compound & space group & theory & DOS within ~0.4 eV of E_F [states/eV per atom] \\
\hline
Cd3 In3 Pd2 & Amm2 & AM05 & 0.310 \\